Calculated properties

With r2SCAN+rVV10, we obtain for C5H5AuClOP (space group Fdd2) an energy above hull of 246 meV/atom, a cohesive energy of 4.60 eV/atom, a density of 3.33 g/cm³ and a formation energy with spin-orbit coupling of -0.191 eV/atom. With r2SCAN meta-GGA, we obtain for Cu4Mn3Ge2 (space group P-62m, #189) a resistivity times mean free path along worst axis of 21.9 ×10⁻¹⁶ Ω m² and a spin polarisation of current of 44 %.